Al₃GaP₄ (P4̄3m, cubic), As interstitial (Asᵢ), alloy with an ordered atomic arrangement; DD-RSH-CAM (remark: the guest may have taken a host atom's site); distance from the As atom to its nearest neighbour, P (charge +4) 2.36 Å